First-principles data

When a neutral Te vacancy (3-fold site) in Sb4SSe3Te2 in Cm (30-atom cell) is calculated with r²SCANh (remark: doubtful: the cells may differ in a second way, such as a distortion that only some of them made, so their differences needn't come from the stated change), the calculated widest gap near the Fermi level is 0.940 eV and the calculated gap between filled and empty levels is 0.940 eV.
When CsF6In2K in R3 is calculated with HSE, the energy of formation is -2.58 eV per atom.
When a sheet of AgNCO in P21/m (1 layer) is calculated with r²SCAN+D4 (remark: doubtful: it includes the strain energy of another functional's geometry), the energy of formation is -0.21 eV per atom.
We ran r²SCAN on AlAu6Y in C2/m and found that its lowest optical phonon at the zone centre (negative if imaginary) is 48.14 cm⁻¹.
We ran GGA-PBEsol on the (110) surface of cubic BAs in F-43m (11.8 Å film) and found that its surface energy is 1.70 J/m².
We ran PET-OMat-S (machine-learned potential) on Na on the Ni site (NaNi) in In3Ni2 in P-3m1 (site fraction 1/12) and found that its substitution energy is 1.47 eV.
We ran HISS on CoGe in Pnma and found that its density of states within about 0.2 eV of the Fermi level is 0.430 states/eV per atom.
We ran WC on Ga2Ir4MgSc in P4/mmm and found that its density of states within about 0.4 eV of the Fermi level is 0.216 states/eV per atom.